At the r2SCAN meta-GGA level, a bismuth substitutional on nitrogen in TiN (space group Fm-3m, No. 225) shows a Bader charge of Bi of -0.77 e, a magnetic moment of Bi of 0 μB, a relaxation volume of 24.8 Å³, a shortest Bi-Ti distance of 2.44 Å and a shortest Bi-N distance of 3.04 Å.
At the r2SCAN meta-GGA level, substitutional Cr on the Si site at a perfect 60° dislocation in Si (space group Fd-3m, No. 227) (Burgers vector 1/2⟨110⟩, line along ⟨110⟩, glide plane (111), core structure: glide set, with a 5/7 ring and its core atoms paired along the line, one defect per 15.4 Å of line) (remark: this method missed its lab check) shows a binding energy to the dislocation (positive if they attract, Fermi level 0.21 eV above the valence band) of 1.13 eV and a binding energy to the dislocation (positive if they attract, Fermi level 0.34 eV above the valence band) of 1.13 eV.
According to HSE06 hybrid DFT, Pt atom adsorbed on the surface of a freestanding 1T-PtS2 monolayer (remark: not checked against measurements) has a binding energy of the free neutral atom to the sheet (positive if bound) of 2.59 eV.
According to r²SCAN+rVV10, a single Al adatom at a B step (with a triangular microfacet) of Os(0001) (remark: this method missed its lab check on metal adatoms) has an adsorption energy at the step's foot, from the free atom (negative if bound) of -5.184 eV.
At the r²SCAN on HSE06 geometries level, Ge on Zr's site next to interstitial O in monoclinic ZrO2 (space group P21/c) (charge +1, spin 1/2, about C1 symmetry, nucleus: Zr with 8 O at 2.05 to 2.84 Å, 2.84 Å from the atom with the most spin) (remark: the isotropic part lacks core polarization; in a test radical the isotropic part was over 25% off the all-electron value) shows an axial ⁹¹Zr hyperfine coupling b (A∥ = a + 2b) of 0.25 MHz.
At the r2SCAN meta-GGA level, a nitrogen substitutional on oxygen in alpha-Al2O3 (space group R-3c, No. 167) (net magnetization 0 μB (q = +1), 1 μB (q = 0)) (remark: the spin is unsure; a lower electronic state was found; one vibration describes it poorly; such barriers missed their lab check, and real ones can be far lower) shows a classical capture barrier from the configuration-coordinate curves (hole capture at charge 0) of 0.34 eV.
At the r²SCAN on HSE06 geometries level, a scandium substitutional on aluminum paired with a zirconium substitutional on aluminum in wurtzite AlN (space group P6_3mc, No. 186) (charge 0, spin 1/2, about C1 symmetry, nucleus: Sc with 4 N at 2.05 to 2.10 Å, part of the defect, 3.02 Å from the atom with the most spin) (remark: not checked against measurements; the sign means little, as η is near 1) shows a quadrupole coupling eQVzz/h of ⁴⁵Sc of 15.3 MHz.
At the RPBE//r²SCAN+rVV10 level, the etch step (*O)2SiF2 + HF(g) → (*O)SiF3 + *OH (HF breaking the Si-O back bond, with a neighbouring group of the surface as the proton's relay; once the site has reacted with 1 HF) on amorphous SiO2 surface with 1.4 free OH/nm² (reacting Si: initial d(Si-F) = 1.58, 1.58 Å, d(Si-O) = 1.59, 1.60 Å, 1.60 Å bond broken, 1.45 nm² supercell) (remark: not checked against measurements; one patch of a glass that a learned potential made; one site of one small amorphous model; other bonds change too; the surface is metastable, as it has a lower form) shows a reaction energy (from the separated reactants to the product) of 0.21 eV.
According to rev-vdW-DF2, the reaction HCHO* → CH2* + O* on Ru(0001) precovered with 1.3 dmpd per nm² (1.59 nm² cell, dmpd: 2,4-dimethylpentadienyl) (remark: not checked against measurements) has a reaction energy (each species adsorbed separately) of -1.01 eV.
At the r²SCAN+rVV10 level, the reaction Hf-O + H2 → Hf-H + H-O of one molecule with one Hf-O bond in amorphous HfAl2O5 network (site: 2.11 Å Hf–O bond (typical), attacked Hf CN 7 (O), leaving O with 2 Al and 1 Hf neighbours at 100° and 101° to the bond, end point of the reaction) (remark: a learned potential made the glass; other bonds change too; the attacked bond doesn't fully break) shows a distance from the attacked Hf to the leaving O of 2.41 Å, a distance from the attacked Hf to the molecule's attacking H of 1.95 Å, a distance from the molecule's attacking H to the transferred H of 1.86 Å and a distance from the leaving O to the transferred H of 0.98 Å.
At the harmonic transition-state theory on r²SCAN+rVV10//rev-vdW-DF2 level, the dissociation step *RhCl(PF3)2 → *RhCl(PF3) + *PF3 on Zn/Rh(111) with 15.9 Zn atoms per nm² already on the surface (slab area 1.57 × 10⁻¹⁴ cm² per cell) (remark: the same calculation in rev-vdW-DF2 missed its lab check on clean surfaces' barriers; no saddle was found on the path; the slab's lower magnetic state isn't used; may be too fast, as any rise to the separated fragments isn't counted) shows a log10 of the reaction probability per collision from the gas (300 °C) of 0.0.
At the HSE06 ΔSCF on r²SCAN geometries level, an In atom (with a share of the trapped electrons; neighbours O at 2.06, 2.21, 2.41 and 2.42 Å; nearest metal In at 2.85 Å; 2.13 Å from the defect) at an O vacancy with one H 2.1 Å away (charge -1; as H on metal; the missing O was bonded to 2 In, 1 Ga and 1 Zn; the metals nearest to the vacant site are In at 1.3 Å, In at 2.1 Å, Ga at 2.3 Å, Zn at 2.7 Å and Ga at 3.4 Å) in InGaZnO4 (amorphous, quench rate = 3 K/ps) (remark: not checked against measurements; a learned potential made the glass; metals trap two of the electrons, and in HSE06 such forms are almost never as stable as charge +1; without the cell's charged background, about 0.2 eV higher per unit of positive charge) shows a core-level In 3d binding-energy shift (relative to its element's mean in the defect-free film) of -0.32 eV.
At the r2SCAN meta-GGA level, La interstitial in a-W64B20N16 (initially placed in the largest voids and relaxed, averaged over sites) (remark: not checked against measurements; a learned potential made the glass) shows a solution energy (against bulk La) of 0.34 eV.
At the r2SCAN meta-GGA level, an In atom (bonded to 4 O at 1.99 to 2.10 Å) in amorphous In-Ga-Zn oxide (In:Ga:Zn = 2:1:2) (defect-free, quenched sample 6) (remark: such values missed their lab check, which had only other elements; a learned potential made the glass; the sign means little, as η is near 1) shows a quadrupole coupling C_Q of ¹¹⁵In of -225 MHz and a field-gradient asymmetry η of 0.99.
At the transition-state theory on HSE06-D3(BJ)//r²SCAN+rVV10 level, the etch step (*Si)2SiCl2 + Cl2(g) → (*Si)SiCl3 + *SiCl (Cl2 breaking the Si-Si back bond; once the site has reacted with 1 Cl2) on Si0.5Ge0.5(100)-(2×1):Cl (one Cl per dimer atom) (reactant geometry at Si: r(Si–Cl) = 2.04, 2.06 Å and r(Si–Si) = 2.33, 2.33 Å, scissile bond 2.33 Å, A_cell = 1.22 nm²) (remark: r2SCAN+rVV10 missed its lab check on barriers; a higher saddle may lie on the way; a lower path may exist; includes the strain of a crowded layer; one random arrangement of the alloy) shows a log10 of the rate of crossing the barrier in s⁻¹ (from the gas at 1 Torr, per free site, 25 °C) of -14.9, a log10 of the rate of crossing the barrier in s⁻¹ (from the gas at 1 Torr, per free site, 250 °C) of -7.6, a log10 of the rate of crossing the barrier in s⁻¹ (from the gas at 1 Torr, per free site, 600 °C) of -3.5, a log10 of the rate constant of crossing the barrier in s⁻¹ (from the adsorbed state, 25 °C) of -8.5 and a log10 of the rate constant of crossing the barrier in s⁻¹ (from the adsorbed state, 250 °C) of 0.0.
According to HSE06 on r²SCAN geometries, an O atom (bonded to 2 Ga and 1 Zn; 3.57 Å from the defect) at interstitial H (charge +1; as a hydroxyl; nearest metals Ga at 2.3 Å, Zn at 2.6 Å, Zn at 2.6 Å, Ga at 3.0 Å and Zn at 3.3 Å) in a-Ga-Zn-O (cation ratio Ga:Zn = 2:1) (remark: such values missed their lab check; a learned potential made the glass; the sign means little, as η is near 1) has a quadrupole coupling C_Q of ¹⁷O of 4.54 MHz.
According to r²SCAN+rVV10, the band of the symmetric Mo-N stretch of N bonded to C and three Mo (mixed with the motion of the slab's own bonds; one mode per cell) at the reacting site after the step NMe2* → NMe* + CH3* (earlier: NMe2 is adsorbed alone) on bare Mo(110) (1.1 nm² cell) (remark: not checked against measurements; the product may have lower forms) has an infrared intensity (per cell, field normal to the surface) of 0.0 km/mol.
At the DFT-LDA level, GaN (wurtzite), In content 16.7% of cation sites ((0001)-oriented film at +2% epitaxial strain, biaxial, one Ga40In8N48 special quasirandom structure, uniform switching through the hexagonal layered (h-BN-type) phase) (remark: the same calculation in r2SCAN+rVV10 missed its lab check; real films switch at far lower fields) shows an intrinsic coercive field from the path's steepest slope (forward) of 36.9 MV/cm and an intrinsic coercive field from the path's steepest slope (backward) of 37.0 MV/cm.
At the r²SCAN+rVV10 on rescaled rev-vdW-DF2 geometries level, inward transport of atomic nitrogen at the ScSi (010) facet terminated by scandium (axis convention c < a < b, Γ_N = 5.2 nm⁻² (3 atoms per cell), only the most weakly bound adatom moves, most stable surface site → most stable site 0–2.15 Å deep) (remark: not checked against measurements; a lower route may have been missed) shows an overall barrier (without zero-point energy) of 0.55 eV.
According to optB86b-vdW on r²SCAN geometries, a tantalum substitutional on aluminum in IrAl (space group Pm-3m, No. 221) (remark: not checked against measurements; may not be converged with the cell's size) has a solution energy (against bulk Ta and bulk Al) of 1.85 eV.
At the r²SCAN + harmonic transition-state theory level, an O3≡Si• dangling bond near the SiO2/Si(001) interface (3.1 Å into the amorphous SiO2 from interface 1, total charge 0, reaction: Si-F + H2O → Si-OH + HF) (remark: one path at one site in one model; only H's modes are counted; no tunnelling; not checked against measurements) shows a kinetic isotope effect on the forward rate, hydrogen over deuterium (at 125 °C) of 3.9, a kinetic isotope effect on the forward rate, hydrogen over deuterium (at 400 °C) of 2.4, a kinetic isotope effect on the reverse rate, hydrogen over deuterium (at 125 °C) of 3.0 and a kinetic isotope effect on the reverse rate, hydrogen over deuterium (at 400 °C) of 2.1.
At the r2SCAN meta-GGA level, O on Se's site next to a vacancy of W in 2H-WSe2 (space group P63/mmc) (2H polytype, at the measured lattice, charge -3, Cs symmetry, local vibrational mode: the highest of 4) shows a harmonic wavenumber of 605 cm-1 and a harmonic wavenumber (¹⁸O in place of ¹⁶O at the defect's O) of 573 cm-1.
At the rev-vdW-DF2 level, solid Fe(C5H3BrI)(C5H5) (C5H3BrI has SMILES Brc1c[cH-]cc1I) (crystal of discrete molecules, P212121, 4 f.u. per primitive cell) (remark: this method missed its lab check on differences between like compounds; melting and decomposition are ignored; this method overstates metal-organics' vapor pressures, on average over tenfold; this functional's sublimation energies depend on the pseudopotentials) shows a log10 of the vapor pressure in Pa (25 °C) of -1.0, a log10 of the vapor pressure in Pa (50 °C) of 0.3, a log10 of the vapor pressure in Pa (100 °C) of 2.4, a log10 of the vapor pressure in Pa (150 °C) of 4.0 and a sublimation temperature at a vapor pressure of 1 Torr of 366 K.
According to r²SCAN+rVV10, a C atom (bonded to 3 H and C) of intact adsorbed EtNH2 on bare NiAl(110) (coverage 1.08 per nm²) has a bond length C-H of 1.09 Å, a bond length C-C of 1.52 Å and a height above the adsorbate-free surface's top heavy atom of 4.6 Å.
According to BEEF-vdW on rev-vdW-DF2 geometries, an ordered monolayer of the carboxylic acid C7H6O2 (R-COOH → RCOO* + H*, R = phenyl, H* on a surface anion) on adsorbate-free rutile-type SnO2(110) (2-molecule cell, 3.11 molecules/nm²) (remark: this kind of calculation missed its lab check; sensitive to the slab's thickness; such changes were mostly too negative) has a change in work function on coating (the step in the vacuum level, with no band bending) of -2.15 eV.
According to r²SCAN with half a core hole, an O atom (neighbours In at 2.15 Å (which has 5 O), In at 2.23 Å (5 O), In at 2.27 Å (6 O), In at 2.27 Å (6 O)) in In-Ga-Zn oxide (amorphous, 2:1:1 metal atomic ratio) (quenched sample no. 7, free of defects, convolved with a 1 eV broadening function, energies calibrated on the observed peak of ZnO) (remark: such values missed their lab check; a learned potential made the glass) has an onset of the O K-edge absorption (where the cross-section reaches 0.25 Mb) of 531.08 eV, a centroid of the O K-edge absorption (over 528 to 548 eV) of 538.26 eV, a peak energy of the O K-edge absorption (1st of 4 peaks) of 532.8 eV, a peak energy of the O K-edge absorption (2nd of 4 peaks) of 536.0 eV, a peak energy of the O K-edge absorption (3rd of 4 peaks) of 538.7 eV and a peak energy of the O K-edge absorption (4th of 4 peaks) of 547.0 eV.
At the LAK on r²SCAN geometries level, iodine-doped SnO2 (space group P42/mnm) with 3.12% of the oxygen substituted (1.7×10²¹ dopant atoms/cm³) (periodic neutral dopants, r2SCAN lattice of the undoped material, dopant site symmetry m, SOC not included) (remark: the same calculation in HSE06 missed its lab check; the host is distorted throughout the cell; another form is close in energy, and other methods may prefer it) shows a computed change in the band gap (undoped host with as many electrons in jellium) of -0.004 eV, a rise of the absorption edge (undoped host with as many electrons in jellium) of 1.777 eV, an optical effective mass (undoped host with as many electrons in jellium) of 0.453 m_e and a unscreened plasma energy (undoped host with as many electrons in jellium) of 2.29 eV.
According to harmonic transition-state theory on RPBE//rev-vdW-DF2, the elementary step AlF2I* + * → AlFI* + F* on Ni2Al3(10-11) with Al termination has a log10 of the forward rate constant in s⁻¹ (200 °C) of 7.4, a log10 of the forward rate constant in s⁻¹ (300 °C) of 8.5, a log10 of the forward rate constant in s⁻¹ (400 °C) of 9.2, a log10 of the backward rate constant in s⁻¹ (300 °C, per site at unit coverages) of 9.7 and a log10 of the reaction probability per collision from the gas (300 °C) of 0.0.
At the HSE06-D3(BJ)//r²SCAN+rVV10 level, the reaction AlCl3(g) → AlCl2* + Cl* (dissociative adsorption; AlCl2 goes to the N atom and Cl to the In atom) at two bonded surface atoms (bare In and bare N) on clean InN (10-10) (slab model with a 1.61 nm² lateral cell) (remark: r2SCAN+rVV10 missed its lab check on barriers; the saddle may be that of another motion) shows an activation barrier (from the adsorbed state) of 0.61 eV, a transition-state energy (relative to the separated reactants) of -3.46 eV and a reverse barrier of 0.89 eV.
At the RPBE ΔSCF on r²SCAN+rVV10 geometries level, an N atom (bonded to 2 C and Al) of intact adsorbed Al(NMe2)3 on Si-terminated bare CoSi2(111) surface (outermost trilayer Si-Co-Si) (at a coverage of 0.91/nm²) (remark: not checked against measurements; the hole is probably overscreened in this small cell) shows a core-level N 1s binding-energy shift (relative to N bonded to 2 C and Al in gaseous Al(NMe2)3, after adding the adsorbate-free surface's work function) of -0.62 eV.
At the r²SCAN+rVV10 level, a Cl atom (bonded to W, and to Ir of the surface; Cl-W 2.40 Å, Cl-surface Ir 2.40 Å; one of 2 alike) of intact adsorbed WCl5 on pristine iridium (111) substrate (at a coverage of 0.98/nm²) shows a height above the adsorbate-free surface's top heavy atom of 2.5 Å.
At the optB88-vdW//rev-vdW-DF2 level, Zr(C2H5)Cl3/D0_23-ZrAl3(110) (Al-terminated) (remark: the same calculation in rev-vdW-DF2 missed its lab check) shows a formation energy (against Zr(s), CH4(g), HCl(g) and H2(g)) of -5.37 eV.